KFePtO4 in Pmc21 was studied in r2SCAN+U, where its bulk modulus equals 145 GPa.
Within DFT (r2SCAN), lithium lutetium fluoride in P4/nbm, No. 125 is found to have a shear modulus of 27 GPa and a Young's modulus of 74 GPa.
Within r2SCAN with the gap of HSE06, with independent particles, OsGaAl in Fdd2 is found to have a film's extinction coefficient k at 365 nm of 1.64 and a film's refractive index n at 365 nm of 4.00.
Within DFT (r2SCAN), the (041) facet of Dy-Ga-Sn compound DyGaSn in Cmcm, No. 63 is found to have a work function of 3.58 eV.
RhAsSe in P213, No. 198 was studied in hybrid DFT (HSE06), where its calculated band gap equals 1.53 eV.
Ni3Ge2 in P-6m2 was studied in DFT (r2SCAN), where its highest zone-centre line's slope with pressure equals 3.50 cm⁻¹ per GPa, its highest zone-centre line's Grüneisen parameter equals 1.79, its highest Raman-active line's slope with pressure equals 3.50 cm⁻¹ per GPa, its least Grüneisen parameter of a zone-centre line above 50 cm⁻¹ equals 1.04, its bulk modulus under hydrostatic pressure equals 175 GPa and its highest vibration at Γ, without the longitudinal shift equals 340 cm⁻¹.
Within r2SCAN+rVV10, NaYCd2Te2Se2 in P-3m1, No. 164 is found to have a bulk modulus of 40 GPa.
The (012) surface of Y2Sc2Te2Se3S2 in P-1 was studied in DFT (r2SCAN), where its surface energy equals 0.38 J/m2.